{"formula": "tetragonal ordered MnAl0.25In0.75", "sg": "I4/mmm", "xc": "DFT-PBEsol", "mean atomic volume [Å3/atom]": 15.4}
{"formula": "tetragonal RhPdZnGe", "sg": "P4mm", "xc": "PET-OMat-S (machine-learned potential)", "c11 [GPa]": 141.2, "c12 [GPa]": 148.7, "c13 [GPa]": 144.7, "c33 [GPa]": 139.9, "c44 [GPa]": 29.05}
{"formula": "SnGe2O6", "sg": "P-31m", "xc": "rigid-ion Morse (force field)", "polycrystalline shear modulus in the Voigt-Reuss-Hill approximation [GPa]": 136.6, "VRH-averaged elastic modulus E [GPa]": 344.0, "c11 [GPa]": 454.5, "c12 [GPa]": 163.6, "c13 [GPa]": 142.8, "c33 [GPa]": 354.0}
{"formula": "triclinic Li2Sr2BrCl5", "sg": "P1", "xc": "MACE-MPA-0 (machine-learned potential)", "lowest q = 0 optical phonon frequency ν_opt (minus sign if imaginary) [cm⁻¹]": 33.61}